{"compound": "Mg2Au4Se3S5", "space_group": "P1", "method": "WC", "V/N [Å³/atom]": 20}